## As2Se3 in C2/m, Re on As's site, on the 4i site with 6 Se neighbours at a mean 2.68 Å, with the pure elements as reservoirs
r2SCAN+rVV10 with HSE06 band edges results
remark: not checked against measurements
E_form (E_F at midgap): 0.30 eV
lowest-formation-energy charge state at midgap: 1 e

## monoclinic ZrO2 in P21/c, Tc on Zr's site, net spin 2 μB at charge +1 and 3 μB at charge 0
HSE results
(+/0) level relative to the valence band maximum: 1.94 eV
(+/0) level's depth below the conduction band minimum: 3.35 eV

## cubic Cu in No. 225, substitutional Co-S pair (both on Cu sites), 108-site supercell, 2.36 Å apart, on lattice sites 2.53 Å apart, sharing 4 host neighbours
r²SCAN results
nearest S–Cu separation: 2.51 Å
displacement of S from the ideal lattice site: 0.16 Å

## a-Nb₂O₅, reaction Nb-O + H2S → Nb-SH + H-O of one molecule with one Nb-O bond, at one 1.83 Å bond picked for a low product, with the attacked Nb bonded to 5 O, and the leaving O to 2 Nb at an angle of 109° to the bond
r2SCAN+rVV10 results
remark: a learned potential made the glass
ZPE(pre-reaction complex) − ZPE(free molecule) − ZPE(empty glass): 0.11 eV